DFT results

PBEsol on HSE06 geometries run on alpha-quartz SiO2 in P3221, P on Si's site next to a vacancy of O, charge 0, spin 1/2, about C1 symmetry, nucleus: O with 2 Si at 1.61 to 1.64 Å, 1.64 Å from the atom with the most spin, the lower in isotropic coupling's size of 2 such finished: isotropic hyperfine parameter a for ¹⁷O = -39.6 MHz, electron–nuclear dipolar coupling constant T for ¹⁷O (A∥ = A_iso + 2T) = -2.57 MHz, ¹⁷O nuclear quadrupole coupling e²Qq/h = -5.27 MHz, atomic spin population (Voronoi partitioning) = 0.018 electrons
r²SCAN on HSE06 geometries run on monoclinic HfO₂, substitutional C impurity at the O site neighboring interstitial H, charge 0, spin 1/2, on the O site with 3 Hf at a mean 2.08 Å, about C1 symmetry, nucleus: O with 3 Hf at 2.05 to 2.13 Å, 2.86 Å from the atom with the most spin (remark: this charge is never the stable one; in a test radical the isotropic part was over 25% off the all-electron value) finished: isotropic hyperfine parameter a for ¹⁷O = -14.1 MHz, electron–nuclear dipolar coupling constant T for ¹⁷O (A∥ = A_iso + 2T) = -5.43 MHz